| crystal | symmetry | case | method | result |
|---|---|---|---|---|
| NaCuF2 | P63/mmc | - | r²SCAN | median energy of the optical transitions 8.016 eV |
| YBiCu2O4 | P-3m1 | 1:1 superlattice | CAM-B3LYP | median energy of the optical transitions 10.99 eV |
| BaHgF4 | P4/mmm | - | AK13 | median energy of the optical transitions 12.43 eV |
| BiVO4 | C2 | - | GGA-PBEsol | median energy of the optical transitions 5.978 eV |
| CaHgF4 | P4/mmm | - | r²SCAN | median energy of the optical transitions 11.60 eV |
| KYS2 | P-3m1 | at the lattice parameters of KBiS2 | M11-L | median energy of the optical transitions 5.870 eV |
| RbKO | F-43m | - | GGA-PBEsol | median energy of the optical transitions 6.492 eV; Poisson's ratio (Hill average) 0.343; longitudinal speed of sound in a polycrystal 3.556 km/s; transverse speed of sound in a polycrystal 1.740 km/s; elastic Debye temperature 203.9 K |
| YAgF4 | P4/mmm | - | r²SCAN | median energy of the optical transitions 12.14 eV |
| NaCuAl2O4 | R-3m | 1 + 1 superlattice | GGA-PBEsol | median energy of the optical transitions 9.533 eV |
| CsIO3 | Pmn21 | - | r²SCAN | median energy of the optical transitions 8.740 eV |
| BeTe | P42/mnm | - | SOGGA11-X | median energy of the optical transitions 7.688 eV |
| RbIO3 | Pmn21 | - | G0W0+BSE | median energy of the optical transitions 7.887 eV |